Computed values

Ga3AlInBP6 (Cm) / r2SCAN meta-GGA / mh* (harmonic average over directions): 0.259 m0 / formation energy referenced to the Cm phases of InGa4BP6 and InAl4BP6: -0.680 meV atom⁻¹
Rb2NaLiTe2 (P-4m2) / HSE06 hybrid DFT (remark: doubtful) / mh* (harmonic average over directions): 0.926 m0
W2Se3Te (P2/m), 2D sheet, 2 ML / rVV10 / mh* (harmonic average over directions): 0.969 m0
AlNbO4 (I41md) / DFT-LDA / mh* (harmonic average over directions): 1.843 m0
ZrHfSn2S6 (Pmc21) / GGA-PBEsol / mh* (harmonic average over directions): 0.601 m0 / formation energy referenced to the Pnma phases of SnZrS3 and SnHfS3: 0.129 meV atom⁻¹
AlNi2Hf2As (I-42d) / r2SCAN meta-GGA / mh* (harmonic average over directions): 0.618 m0 / Hill shear modulus: 85.30 GPa / Young's modulus (Voigt–Reuss–Hill average): 214.2 GPa / single-crystal elastic constant C11: 263.1 GPa / single-crystal elastic constant C12: 88.33 GPa / single-crystal elastic constant C13: 89.00 GPa
Mg2Ge2SbAs2P (C2) / GGA-PBEsol / mh* (harmonic average over directions): 0.145 m0 / Hill shear modulus: 23.42 GPa / Young's modulus (Voigt–Reuss–Hill average): 61.66 GPa / highest Γ-point phonon frequency of the simulation cell: 357.8 cm⁻¹ / formation energy referenced to the I212121 phases of MgGeSbAs and MgGeAsP: -1.304 meV atom⁻¹ / Poisson's ratio (Voigt–Reuss–Hill average): 0.316
BaGeP2 (I-42d) / OFR2 / mh* (harmonic average over directions): 0.406 m0
AlGa2As3 (Cc) / r2SCAN meta-GGA / mh* (harmonic average over directions): 0.211 m0
AsSe2 (C2), sheet, 1 layer / rVV10 / mh* (harmonic average over directions): 0.370 m0
ZnAgPO4 (I-4) / PBEsol+U (remark: doubtful) / mh* (harmonic average over directions): 4.753 m0
SnPbSSe (Cm) / r2SCAN meta-GGA / mh* (harmonic average over directions): 0.432 m0